formula	symmetry	method	remark	result
(10-14)-oriented Sb2As2Se3 surface	R-3m	r²SCAN+rVV10	-	surface energy 0.43 J/m²
HfZr3N3	Pm-3m	r2SCAN meta-GGA	-	energy of formation -1.62 eV per atom
(100)-oriented Sc4FePd3Sb4 surface	P-43m	r²SCAN+rVV10	-	surface energy 1.42 J/m²
AuBO2	R-3c	r2SCAN meta-GGA	-	net moment 0.00 μB per atom
V3Co	Fm-3m	r2SCAN meta-GGA	-	density 7.09 g/cm³; cohesive energy 4.75 eV/atom; states at Fermi level 0.73 per eV per atom
RuWO4	P2_1	r2SCAN meta-GGA	-	bulk modulus 253 GPa
Fe2Ni2Ir	P2/m	r2SCAN meta-GGA	-	largest atomic moment 3.20 μB; magnetisation 0.88 T; size of the spin polarisation at Fermi level 28 %; lead of parallel spins over the best other order -48 meV per magnetic atom
SrCr2Te4	Imma	r²SCAN+rVV10	-	shear modulus 26 GPa; Young's modulus 65 GPa
Cu3CdO4	Pm-3n	r²SCAN+U	-	shear modulus 52 GPa; Young's modulus 143 GPa
Fe4C	P312	r2SCAN meta-GGA	-	largest atomic moment 2.59 μB; magnetisation 2.16 T; size of the spin polarisation at Fermi level 56 %; lead of parallel spins over the best other order 69.7 meV per magnetic atom
YCuO3	Pnma	r²SCAN+U	-	density 5.89 g/cm³; energy above competing phases 63 meV/atom
Ba6Ni3O10	Imm2	r2SCAN meta-GGA	-	volume 16.1 Å³ per atom
LiCaP	P4/nmm	LAK	-	energy of formation -1.13 eV per atom
La3NiGe2	Pnma	r2SCAN meta-GGA	-	bulk modulus 56 GPa
Pd2AuGaO5	P2_1/m	r2SCAN meta-GGA	-	calculated band gap 0.37 eV
NiCoIr2O6	Pmmm	r²SCAN+U	the magnetic order is undecided	net moment 0.10 μB per atom